{"formula": "As substituting for Si at the Σ5 (210)[001] symmetric tilt grain boundary in diamond-cubic Si", "case": "substituting for Si 1.9 Å from the boundary plane, charge +1, one solute atom per 0.99 nm²", "xc": "r²SCAN", "remark": "not checked against measurements; no finite-size charge correction", "segregation energy from a substitutional site in bulk Si (negative if bound) [eV]": -0.02}